DFT results

Crystal  Case  Theory  Shortest Ir–Ir bond length [Å]  Longest Ir–Ir bond length [Å]  Ir(surface)-Se(adsorbate) bond distance [Å]
0.25 ML O(fcc)/Ir(111)-(2×2)  surface Ir atom (bonded to 9 Ir, and to Se of the adsorbate; 1.2 Å below the adsorbate-free surface's top heavy atom) beside intact adsorbed H2Se, at a coverage of 0.98/nm²  r2SCAN+rVV10  2.73  2.74  2.46